Q: What does r²SCAN+rVV10, for the best-conducting or the mean polarisation give for MgNNi in #187?
A: The interband onset energy (interband ε₂ = 1, best-conducting or average polarisation) is 0.52 eV and the energy ħω_pl of the lowest plasma resonance (highest-conductivity or mean polarisation) is 7.10 eV.

Task: estimate the r²SCAN+rVV10, for the best-conducting or the mean polarisation result for W2O2BrCl3 in Cm.
Answer: interband onset energy (interband ε₂ = 1, best-conducting or average polarisation) 3.21 eV and energy ħω_pl of the lowest plasma resonance (highest-conductivity or mean polarisation) 2.62 eV

Q: What does r²SCAN, for the best-conducting or the mean polarisation give for KS₆Ta₃ in #189?
A: The interband onset energy (interband ε₂ = 1, best-conducting or average polarisation) is 2.42 eV and the energy ħω_pl of the lowest plasma resonance (highest-conductivity or mean polarisation) is 1.11 eV.

Q: What does r²SCAN+rVV10, for the best-conducting or the mean polarisation give for AgCaI in #164?
A: The interband onset energy (interband ε₂ = 1, best-conducting or average polarisation) is 0.82 eV and the energy ħω_pl of the lowest plasma resonance (highest-conductivity or mean polarisation) is 0.87 eV.

Task: estimate the r²SCAN+rVV10, for the best-conducting or the mean polarisation result for Lu2OsCF2 in Immm.
Answer: interband onset energy (interband ε₂ = 1, best-conducting or average polarisation) 1.72 eV and energy ħω_pl of the lowest plasma resonance (highest-conductivity or mean polarisation) 1.75 eV

Task: estimate the r²SCAN, for the best-conducting or the mean polarisation result for Sc2SnC in P63/mmc.
Answer: interband onset energy (interband ε₂ = 1, best-conducting or average polarisation) 0.56 eV and energy ħω_pl of the lowest plasma resonance (highest-conductivity or mean polarisation) 13.99 eV

Task: estimate the r²SCAN+rVV10, for the best-conducting or the mean polarisation result for AgO₂Tl in #166.
Answer: interband onset energy (interband ε₂ = 1, best-conducting or average polarisation) 2.05 eV

Q: What does r²SCAN+rVV10, for the best-conducting or the mean polarisation give for BBrHf in #160?
A: The interband onset energy (interband ε₂ = 1, best-conducting or average polarisation) is 0.71 eV and the energy ħω_pl of the lowest plasma resonance (highest-conductivity or mean polarisation) is 0.53 eV.

Q: What does r²SCAN+D4, for the best-conducting or the mean polarisation give for BCl₂Zr₂ in #164?
A: The interband onset energy (interband ε₂ = 1, best-conducting or average polarisation) is 1.13 eV and the energy ħω_pl of the lowest plasma resonance (highest-conductivity or mean polarisation) is 6.18 eV.

Task: estimate the r²SCAN, for the best-conducting or the mean polarisation result for Ca₂S₃Y in #164.
Answer: interband onset energy (interband ε₂ = 1, best-conducting or average polarisation) 0.96 eV and energy ħω_pl of the lowest plasma resonance (highest-conductivity or mean polarisation) 1.91 eV

Q: What does r²SCAN, for the best-conducting or the mean polarisation give for KO₆Sb₂Sr in #225?
A: The interband onset energy (interband ε₂ = 1, best-conducting or average polarisation) is 4.28 eV and the energy ħω_pl of the lowest plasma resonance (highest-conductivity or mean polarisation) is 2.12 eV.

Q: What does r²SCAN+rVV10, for the best-conducting or the mean polarisation give for AcSeTe in #71?
A: The interband onset energy (interband ε₂ = 1, best-conducting or average polarisation) is 0.42 eV and the energy ħω_pl of the lowest plasma resonance (highest-conductivity or mean polarisation) is 2.26 eV.

Task: estimate the r²SCAN+rVV10, for the best-conducting or the mean polarisation result for K₂RbTe₃ in #63.
Answer: interband onset energy (interband ε₂ = 1, best-conducting or average polarisation) 0.84 eV and energy ħω_pl of the lowest plasma resonance (highest-conductivity or mean polarisation) 4.17 eV

Task: estimate the r²SCAN+rVV10, for the best-conducting or the mean polarisation result for HfLiSe₂ in #166.
Answer: interband onset energy (interband ε₂ = 1, best-conducting or average polarisation) 2.33 eV and energy ħω_pl of the lowest plasma resonance (highest-conductivity or mean polarisation) 1.75 eV

Task: estimate the r²SCAN, for the best-conducting or the mean polarisation result for KBaCu2As2 in P-3m1 (wavelength: 633, thickness: 10).
Answer: interband onset energy (interband ε₂ = 1, best-conducting or average polarisation) 0.49 eV

Task: estimate the r²SCAN, for the best-conducting or the mean polarisation result for Ba₂O₆TeTl in #12.
Answer: interband onset energy (interband ε₂ = 1, best-conducting or average polarisation) 1.99 eV and energy ħω_pl of the lowest plasma resonance (highest-conductivity or mean polarisation) 1.23 eV

Task: estimate the r²SCAN+rVV10, for the best-conducting or the mean polarisation result for NaTh2Se6 in Pmm2.
Answer: interband onset energy (interband ε₂ = 1, best-conducting or average polarisation) 1.46 eV

Task: estimate the r²SCAN+rVV10, for the best-conducting or the mean polarisation result for NaHfSe2 in R-3m.
Answer: interband onset energy (interband ε₂ = 1, best-conducting or average polarisation) 2.34 eV and energy ħω_pl of the lowest plasma resonance (highest-conductivity or mean polarisation) 1.73 eV

Q: What does r²SCAN+rVV10, for the best-conducting or the mean polarisation give for Na2ScH4 in R-3m?
A: The interband onset energy (interband ε₂ = 1, best-conducting or average polarisation) is 1.04 eV and the energy ħω_pl of the lowest plasma resonance (highest-conductivity or mean polarisation) is 2.33 eV.

Task: estimate the r²SCAN+rVV10, for the best-conducting or the mean polarisation result for Cl₂Lu₂N in #164.
Answer: interband onset energy (interband ε₂ = 1, best-conducting or average polarisation) 1.40 eV and energy ħω_pl of the lowest plasma resonance (highest-conductivity or mean polarisation) 2.15 eV

Q: What does r²SCAN+rVV10, for the best-conducting or the mean polarisation give for GaIY in #164?
A: The interband onset energy (interband ε₂ = 1, best-conducting or average polarisation) is 0.61 eV.

Task: estimate the r²SCAN+rVV10, for the best-conducting or the mean polarisation result for Hf₂MgN₃ in #164.
Answer: interband onset energy (interband ε₂ = 1, best-conducting or average polarisation) 1.63 eV and energy ħω_pl of the lowest plasma resonance (highest-conductivity or mean polarisation) 1.65 eV

Q: What does r²SCAN+rVV10, for the best-conducting or the mean polarisation give for BClY in #63?
A: The interband onset energy (interband ε₂ = 1, best-conducting or average polarisation) is 1.97 eV and the energy ħω_pl of the lowest plasma resonance (highest-conductivity or mean polarisation) is 1.97 eV.

Q: What does r²SCAN, for the best-conducting or the mean polarisation give for H₂Li₃ in #194?
A: The interband onset energy (interband ε₂ = 1, best-conducting or average polarisation) is 2.18 eV and the energy ħω_pl of the lowest plasma resonance (highest-conductivity or mean polarisation) is 2.01 eV.